DFT results

Compound, Space group, Theory, Remark, Top optical phonon [cm-1]
HgNb2O6, "C2/m, No. 12", r2SCAN+D4, without LO-TO splitting, 870